Compound & Case & Theory & Remark & Oxygen-17 quadrupolar coupling C_Q [MHz] & Asymmetry parameter of the nuclear quadrupole interaction \\
\hline
amorphous In-Ga-Zn-O (In:Ga:Zn = 3:1:1) & O atom (bonded to 3 In at 2.05 to 2.14 Å), defect-free, melt-quenched sample 3 & r2SCAN meta-GGA & such values missed their lab check; a learned potential made the glass & 4.78 & 0.68 \\